DFT results

Formula, Space group, Theory, Result
lanthanum copper silicide La2CuSi2, C2/m, HSE06, density of states within about 0.4 eV of the Fermi level 0.479 states/eV per atom
intermetallic Ta2Mo, P4/nmm, SevenNet-l3i5 (machine-learned potential), elastic constant C44 24.33 GPa; Poisson's ratio (Hill average) 0.434; longitudinal speed of sound in a polycrystal 4.073 km/s; transverse speed of sound in a polycrystal 1.391 km/s; elastic Debye temperature 181.7 K